GGA-PBE predicts that rock-salt SnAs (Fm-3m) has a volume per atom of 24.4 Å^3/atom. GGA-PBEsol gives tetragonal Fe2CoNi (I-4m2) (uniaxial strain ε = -1.2% along [110]) a mean strain normal to the load axis of 0.349 %. GGA-PBEsol gives tetragonal InGaAl2N4 (P-42m) a CBM effective mass of 0.21 m₀. r2SCAN meta-GGA predicts that orthorhombic NbRuCuAl (Pmmm) ((001) in-plane biaxial strain of +1.6%) has an a-axis length of 3.147 Å, a lattice parameter b of 4.317 Å, a lattice constant c of 4.355 Å, a density of 7.987 g/cm3, a ⟨dNN⟩ of 2.671 Å and a shortest Al–X distance (X in the first shell) of 2.671 Å. optB88-vdW predicts that monoclinic CoAg2Cu (P2/m) ((010) in-plane biaxial strain of +0.8%) has a mean density of states in a window of roughly ±0.2 eV centred on EF of 0.887 states/eV per atom, a mean magnitude of the group velocity on the Fermi surface of 3.001 10⁵ m/s, a spin polarization near the Fermi level of -65.69 % and a largest local spin magnetic moment μ_spin of 1.507 Bohr magnetons. GFN1-xTB (tight binding) predicts that trigonal W2Mo2S3Se5 (P3m1) ((0001) in-plane biaxial strain of -0.75%) has an E_strained − E_unstrained of 1.239 meV atom⁻¹ and an average in-plane stress (tensile positive) of -1.452 GPa. GGA-PBEsol gives Fe5Co3PtNi (Amm2) (-2% biaxial strain in the (001) plane) a total magnetic moment per atom of 1.82 μB/atom. DFT-LDA gives orthorhombic ZrTa3Si4 (Pmmm) a mean density of states in a window of roughly ±0.2 eV centred on EF of 0.393 states/eV per atom. EAM (force field) predicts that hexagonal TiCu (P-6m2) ((0001) in-plane biaxial strain of -1.6%) (remark: doubtful: it relaxed to a cell whose proportions differ from the given one's by over 8%) has an E_strained − E_unstrained of 5.037 meV atom⁻¹ and an average in-plane stress (tensile positive) of -3.467 GPa. PET-OMat-S (machine-learned potential) predicts that CrMoN2 (P-3m1) has a formation enthalpy of -0.51 eV per atom. Measurements on unstrained BaTiO3 (P4mm) find a smallest direct gap of 3.05 eV (298 K, optical absorption). DFT-LDA gives rhombohedral BaTiO3 ((0001) in-plane biaxial strain of +0.8%) a computed smallest valence-to-conduction band gap at the same k-point of 2.355 eV. GGA-PBEsol predicts that rhombohedral Cd3BeS3Se (R3m) has a volume per atom of 22.3 Å^3/atom.